crystal, space group, system, method, remark, result
ferroelectric lithium niobate, "R3c, rhombohedral", -, GLLB-SC, doubtful, direction-averaged hole mass m_h (harmonic mean) 2.278 m_e
Li4AgF5, "R-3m, rhombohedral", -, PBE, doubtful, direction-averaged hole mass m_h (harmonic mean) 3.784 m_e
Hf2ZrTiO8, "Cmm2, orthorhombic", -3% uniaxial strain along [100], PW91, -, direction-averaged hole mass m_h (harmonic mean) 1.997 m_e
w-BN, P63mc, -1.2% uniaxial strain along [1-100], PBEsol, -, direction-averaged hole mass m_h (harmonic mean) 0.686 m_e
hafnium silicate, "R-3m, rhombohedral", +1.5% biaxial strain in the (0001) plane, LDA, doubtful, direction-averaged hole mass m_h (harmonic mean) 1.789 m_e
GeSiN2O, "Cc, monoclinic", +2% uniaxial strain along [010], GLLB-SC, doubtful, direction-averaged hole mass m_h (harmonic mean) 5.158 m_e
SnGeO2, "Cmc2_1, orthorhombic", -, LDA, -, direction-averaged hole mass m_h (harmonic mean) 1.003 m_e
Ga4As3P, "P-43m, cubic", on the lattice of Al4As3P, r2SCAN, -, direction-averaged hole mass m_h (harmonic mean) 0.143 m_e
La2GaScO6, R-3, -, LDA, -, direction-averaged hole mass m_h (harmonic mean) 1.293 m_e
B6N5P, "Cm, monoclinic", +1% biaxial strain in the (010) plane, r2SCAN+D3(BJ)-ATM, -, direction-averaged hole mass m_h (harmonic mean) 0.316 m_e; E_strain 3.537 meV/atom; mean biaxial stress (tension positive) 8.189 GPa
Ga2Te2ClI, -, "two-dimensional crystal, +1.5% biaxial strain in its plane", PBEsol, -, direction-averaged hole mass m_h (harmonic mean) 0.375 m_e; E_strain 1.995 meV/atom; mean in-plane stress (σ_xx + σ_yy)/2 (negative in compression) 0.656 N/m
Al3GaO6, "R3, rhombohedral", -, PBEsol, -, direction-averaged hole mass m_h (harmonic mean) 1.712 m_e